Computed values

[r²SCAN] chalcopyrite magnesium silicon phosphide [I-42d, #122], elements: metals: lowest formation energy of an AB + BA antisite defect pair = 2.09 eV
[r2SCAN+rVV10] RaSmCdPSe2 [Pnma]: lowest formation energy of an AB + BA antisite defect pair = 2.10 eV
[r²SCAN] scandium disilicide (ScSi2) [Cmcm, #63], elements: metals: lowest formation energy of an AB + BA antisite defect pair = 2.87 eV
[r²SCAN] CaPoO3 [Pnma, #62]: lowest formation energy of an AB + BA antisite defect pair = 1.63 eV
[r2SCAN+rVV10] CaIr2B2 [Fddd, #70], elements: metals: lowest formation energy of an AB + BA antisite defect pair = 3.62 eV
[r²SCAN] Ca2CuGa2P3 [P-6m2, #187], elements: metals: lowest formation energy of an AB + BA antisite defect pair = 1.46 eV
[r2SCAN+rVV10] In3TeSe3 [R-3, #148]: lowest formation energy of an AB + BA antisite defect pair = 2.58 eV
[r²SCAN] Cs2MgAuAs [P63/mmc], elements: metals: lowest formation energy of an AB + BA antisite defect pair = 1.23 eV
[r²SCAN] YAlAs2 [P3m1, #156], elements: metals: lowest formation energy of an AB + BA antisite defect pair = 0.64 eV
[r²SCAN] Co4Ni5 [I4/mmm, #139]: lowest formation energy of an AB + BA antisite defect pair = -0.02 eV
[r²SCAN] Mn8Co13Sb8 [R3m, #160], elements: metals: lowest formation energy of an AB + BA antisite defect pair = 1.05 eV
[r²SCAN] scandium monosilicide (ScSi) [Pnma, #62], elements: metals: lowest formation energy of an AB + BA antisite defect pair = 4.71 eV
[r2SCAN+rVV10] NaMgSb [P4/nmm, #129], elements: metals: lowest formation energy of an AB + BA antisite defect pair = 1.32 eV
[r²SCAN] ZnWN2 [R3m, #160], elements: metals: lowest formation energy of an AB + BA antisite defect pair = 6.16 eV
[r²SCAN] BaThAs2 [P63/mmc, #194], elements: metals: lowest formation energy of an AB + BA antisite defect pair = 1.66 eV
[r²SCAN] AcAl2 [Imma] (remark: another defect is cheaper): lowest formation energy of an AB + BA antisite defect pair = 3.49 eV
[r²SCAN] L12 MnNi3 [Pm-3m], elements: metals: lowest formation energy of an AB + BA antisite defect pair = 1.05 eV
[r²SCAN] Zr3AsN3 [C2/m], elements: metals (remark: another defect is cheaper): lowest formation energy of an AB + BA antisite defect pair = 8.09 eV
[r²SCAN] Fe2P-type MnFeP, elements: metals: lowest formation energy of an AB + BA antisite defect pair = 0.70 eV
[r²SCAN] Ti5Si [R32, #155]: lowest formation energy of an AB + BA antisite defect pair = 1.01 eV
[r²SCAN] CsCl-type CoSi [Pm-3m]: lowest formation energy of an AB + BA antisite defect pair = 2.49 eV
[r2SCAN+rVV10] Ge4TeSe3 [R3m, #160]: lowest formation energy of an AB + BA antisite defect pair = 1.19 eV
[r²SCAN] Nb10Ge7 [P-31m, #162]: lowest formation energy of an AB + BA antisite defect pair = 2.94 eV
[LDA] L12 yttrium trialuminide [Pm-3m, #221], elements: metals: lowest formation energy of an AB + BA antisite defect pair = 3.41 eV